DFT results

Hf3Ni3Ge2Si in P-62m
functional: PET-OMat-S (machine-learned potential)
Voigt–Reuss–Hill shear modulus: 66.50 GPa
Hill Young's modulus EH: 174.7 GPa
elastic constant C11: 216.9 GPa
elastic constant C12: 115.8 GPa
elastic constant C13: 130.5 GPa
elastic constant C33: 222.2 GPa

cubic perovskite CaNbO3 in Pm-3m
functional: PET-OMat-S (machine-learned potential)
Voigt–Reuss–Hill shear modulus: 56.71 GPa
Hill Young's modulus EH: 153.7 GPa
elastic constant C11: 340.4 GPa
elastic constant C12: 94.35 GPa
elastic constant C44: 31.76 GPa
νH: 0.355

Cu2ZnVS4 in I-4, No. 82
functional: PET-OMat-S (machine-learned potential)
Voigt–Reuss–Hill shear modulus: 23.52 GPa
Hill Young's modulus EH: 64.03 GPa
elastic constant C11: 96.40 GPa
elastic constant C12: 66.64 GPa
elastic constant C13: 67.57 GPa
elastic constant C33: 95.82 GPa

Ti2ZnRh5 in I4/mmm, No. 139
functional: PET-OMAD-S (machine-learned potential)
Voigt–Reuss–Hill shear modulus: 107.4 GPa
Hill Young's modulus EH: 276.1 GPa
elastic constant C11: 381.2 GPa
elastic constant C12: 76.51 GPa
elastic constant C13: 178.0 GPa
elastic constant C33: 303.4 GPa

Cr3Pt2Pd5 in P4/mmm, No. 123
functional: PET-OMat-S (machine-learned potential)
Voigt–Reuss–Hill shear modulus: 81.11 GPa
Hill Young's modulus EH: 208.1 GPa
elastic constant C11: 318.6 GPa
elastic constant C12: 60.38 GPa
elastic constant C13: 114.5 GPa
elastic constant C33: 222.9 GPa

Ba4Zr3O10 in I4/mmm, No. 139
functional: rigid-ion Morse (force field)
Voigt–Reuss–Hill shear modulus: 73.86 GPa
Hill Young's modulus EH: 188.8 GPa
elastic constant C11: 324.0 GPa
elastic constant C12: 68.06 GPa
elastic constant C13: 60.59 GPa
elastic constant C33: 258.7 GPa

SrAuBi in P-6m2, No. 187
functional: PET-MAD-S 1.6 (machine-learned potential)
Voigt–Reuss–Hill shear modulus: 22.23 GPa
Hill Young's modulus EH: 57.53 GPa
elastic constant C11: 101.2 GPa
elastic constant C12: 53.55 GPa
elastic constant C13: 20.91 GPa
elastic constant C33: 57.33 GPa

In2Ga2PSb3 in P-4m2, on the lattice of In2Al2PSb3
functional: r²SCAN
Voigt–Reuss–Hill shear modulus: 29.85 GPa
Hill Young's modulus EH: 74.85 GPa
elastic constant C11: 95.45 GPa
elastic constant C12: 19.82 GPa
elastic constant C13: 36.81 GPa
elastic constant C33: 78.48 GPa

BeZrIrAl in F-43m, No. 216
functional: MACE-MPA-0 (machine-learned potential)
Voigt–Reuss–Hill shear modulus: 51.42 GPa
Hill Young's modulus EH: 140.9 GPa
elastic constant C11: 217.6 GPa
elastic constant C12: 161.7 GPa
elastic constant C44: 77.27 GPa
νH: 0.370

ordered Hf0.5Zr0.5N in C2/m, No. 12
functional: PET-OMAD-S (machine-learned potential)
Voigt–Reuss–Hill shear modulus: 143.9 GPa
Hill Young's modulus EH: 363.2 GPa
νH: 0.262
polycrystalline longitudinal elastic wave velocity vl: 6.464 km s⁻¹
transverse wave speed cT in a polycrystalline solid: 3.672 km s⁻¹
Debye temperature (elastic): 537.2 K

InAl4Sb2As3 in I-4m2
functional: SevenNet-0 (machine-learned potential)
Voigt–Reuss–Hill shear modulus: 21.55 GPa
Hill Young's modulus EH: 56.97 GPa
elastic constant C11: 83.69 GPa
elastic constant C12: 30.76 GPa
elastic constant C13: 43.03 GPa
elastic constant C33: 79.18 GPa

Pd4AgAu2 in C2, No. 5, chemically ordered, C2
functional: EAM (force field)
Voigt–Reuss–Hill shear modulus: 39.16 GPa
Hill Young's modulus EH: 109.2 GPa
largest normal-mode wavenumber at the simulation cell's Brillouin-zone center: 190.0 cm-1
energy relative to the C2/c ordering: -1.164 meV per atom
νH: 0.394
polycrystalline longitudinal elastic wave velocity vl: 3.981 km s⁻¹

Pt3AgIn2 in P4/mmm, No. 123
functional: PET-OMAD-S (machine-learned potential)
Voigt–Reuss–Hill shear modulus: 41.05 GPa
Hill Young's modulus EH: 113.5 GPa
elastic constant C11: 197.7 GPa
elastic constant C12: 132.7 GPa
elastic constant C13: 149.5 GPa
elastic constant C33: 194.3 GPa

V3Sb in Cmcm, No. 63
functional: PET-OMAD-S (machine-learned potential)
Voigt–Reuss–Hill shear modulus: 67.30 GPa
Hill Young's modulus EH: 175.7 GPa
νH: 0.305
polycrystalline longitudinal elastic wave velocity vl: 5.574 km s⁻¹
transverse wave speed cT in a polycrystalline solid: 2.952 km s⁻¹
Debye temperature (elastic): 400.5 K

Ca2MgCo2 in Immm
functional: PET-OMat-S (machine-learned potential)
Voigt–Reuss–Hill shear modulus: 25.86 GPa
Hill Young's modulus EH: 66.32 GPa
νH: 0.282
polycrystalline longitudinal elastic wave velocity vl: 4.895 km s⁻¹
transverse wave speed cT in a polycrystalline solid: 2.696 km s⁻¹
Debye temperature (elastic): 325.5 K

FeRh4In5 in P4/mmm
functional: MACE-MPA-0 (machine-learned potential)
Voigt–Reuss–Hill shear modulus: 42.60 GPa
Hill Young's modulus EH: 115.3 GPa
elastic constant C11: 157.0 GPa
elastic constant C12: 119.9 GPa
elastic constant C13: 118.4 GPa
elastic constant C33: 151.8 GPa

Rh21CoPt2 in Immm, No. 71
functional: SevenNet-l3i5 (machine-learned potential)
Voigt–Reuss–Hill shear modulus: 96.71 GPa
Hill Young's modulus EH: 258.6 GPa
νH: 0.337
polycrystalline longitudinal elastic wave velocity vl: 5.567 km s⁻¹
transverse wave speed cT in a polycrystalline solid: 2.761 km s⁻¹
Debye temperature (elastic): 380.7 K

LaPtGaN in P4/nmm, No. 129
functional: PET-OMat-S (machine-learned potential)
Voigt–Reuss–Hill shear modulus: 49.03 GPa
Hill Young's modulus EH: 129.5 GPa
elastic constant C11: 146.1 GPa
elastic constant C12: 102.5 GPa
elastic constant C13: 93.54 GPa
elastic constant C33: 225.8 GPa

TaGeNi12Ga2 in I4/mmm, No. 139
functional: MACE-MPA-0 (machine-learned potential)
Voigt–Reuss–Hill shear modulus: 85.29 GPa
Hill Young's modulus EH: 222.3 GPa
elastic constant C11: 319.7 GPa
elastic constant C12: 91.70 GPa
elastic constant C13: 153.7 GPa
elastic constant C33: 257.1 GPa

ScGaB2O6 in R-3, No. 148
functional: PET-OMat-S (machine-learned potential)
Voigt–Reuss–Hill shear modulus: 91.77 GPa
Hill Young's modulus EH: 233.5 GPa
elastic constant C11: 360.8 GPa
elastic constant C12: 131.8 GPa
elastic constant C13: 91.32 GPa
elastic constant C33: 233.3 GPa

InAl5As3Bi3 in P3m1, No. 156, using the InAl5As3Sb3 cell parameters
functional: GGA-PBEsol
Voigt–Reuss–Hill shear modulus: 26.16 GPa
Hill Young's modulus EH: 68.91 GPa
elastic constant C11: 101.9 GPa
elastic constant C12: 46.98 GPa
elastic constant C13: 38.39 GPa
elastic constant C33: 113.2 GPa

TaW8 in I4/mmm
functional: MACE-MPA-0 (machine-learned potential)
Voigt–Reuss–Hill shear modulus: 144.2 GPa
Hill Young's modulus EH: 381.6 GPa
elastic constant C11: 580.5 GPa
elastic constant C12: 248.8 GPa
elastic constant C13: 249.7 GPa
elastic constant C33: 581.8 GPa

MoPd5 in P-62m, No. 189
functional: SevenNet-l3i5 (machine-learned potential)
Voigt–Reuss–Hill shear modulus: 45.08 GPa
Hill Young's modulus EH: 124.5 GPa
elastic constant C11: 235.3 GPa
elastic constant C12: 152.1 GPa
elastic constant C13: 132.0 GPa
elastic constant C33: 266.9 GPa

ordered In0.6Sc0.4N in C2/m, No. 12
functional: PET-OMAD-S (machine-learned potential)
Voigt–Reuss–Hill shear modulus: 100.7 GPa
Hill Young's modulus EH: 254.2 GPa
νH: 0.262
polycrystalline longitudinal elastic wave velocity vl: 6.698 km s⁻¹
transverse wave speed cT in a polycrystalline solid: 3.802 km s⁻¹
Debye temperature (elastic): 549.3 K

Ru2CoNiAl4 in P4mm, on the lattice of Ru2PtNiAl4
functional: PET-OMat-S (machine-learned potential)
Voigt–Reuss–Hill shear modulus: 81.28 GPa
Hill Young's modulus EH: 203.9 GPa
elastic constant C11: 208.2 GPa
elastic constant C12: 106.1 GPa
elastic constant C13: 89.26 GPa
elastic constant C33: 261.5 GPa

Mg4Pt2GaSn in P-6m2, No. 187
functional: MACE-MPA-0 (machine-learned potential)
Voigt–Reuss–Hill shear modulus: 34.88 GPa
Hill Young's modulus EH: 91.82 GPa
elastic constant C11: 138.3 GPa
elastic constant C12: 92.31 GPa
elastic constant C13: 31.43 GPa
elastic constant C33: 165.5 GPa

ordered Sn0.375Ge0.375Si0.25 in R3m, No. 160
functional: PET-OMat-S (machine-learned potential)
Voigt–Reuss–Hill shear modulus: 27.65 GPa
Hill Young's modulus EH: 69.95 GPa
elastic constant C11: 85.00 GPa
elastic constant C12: 27.27 GPa
elastic constant C13: 30.23 GPa
elastic constant C33: 102.6 GPa

TiGa2 in Cmmm, No. 65
functional: SevenNet-0 (machine-learned potential)
Voigt–Reuss–Hill shear modulus: 21.73 GPa
Hill Young's modulus EH: 60.43 GPa
νH: 0.391
polycrystalline longitudinal elastic wave velocity vl: 4.304 km s⁻¹
transverse wave speed cT in a polycrystalline solid: 1.823 km s⁻¹
Debye temperature (elastic): 244.2 K

Cs2KInF6 in Fm-3m, No. 225, using the Cs2KNiF6 cell parameters
functional: r²SCAN
Voigt–Reuss–Hill shear modulus: 25.61 GPa
Hill Young's modulus EH: 68.60 GPa
elastic constant C11: 142.7 GPa
elastic constant C12: 35.53 GPa
elastic constant C44: 14.84 GPa

cubic diamond (C)
functional: GFN1-xTB (tight binding)
Voigt–Reuss–Hill shear modulus: 508.3 GPa
Hill Young's modulus EH: 1156 GPa
elastic constant C11: 1068 GPa
elastic constant C12: 261.2 GPa
elastic constant C44: 593.3 GPa
νH: 0.137
measured: shear modulus = 540 GPa (diamond, 298 K, polycrystalline average), Young's modulus = 1200 GPa (diamond, approximate value), C11 = 1076 GPa (diamond, 300 K), C12 = 125 GPa (cubic, single crystal), C44 = 576 GPa (cubic, single crystal), Poisson's ratio = 0.07 (diamond, CVD)

CaCdCu4O6 in P2_1/m, No. 11
functional: SevenNet-l3i5 (machine-learned potential)
Voigt–Reuss–Hill shear modulus: 27.69 GPa
Hill Young's modulus EH: 72.71 GPa
νH: 0.313
polycrystalline longitudinal elastic wave velocity vl: 4.298 km s⁻¹
transverse wave speed cT in a polycrystalline solid: 2.244 km s⁻¹
Debye temperature (elastic): 320.8 K

Hf2Zr3N4 in P-3m1, No. 164
functional: SevenNet-l3i5 (machine-learned potential)
Voigt–Reuss–Hill shear modulus: 97.08 GPa
Hill Young's modulus EH: 253.7 GPa
elastic constant C11: 383.4 GPa
elastic constant C12: 156.0 GPa
elastic constant C13: 148.0 GPa
elastic constant C33: 307.1 GPa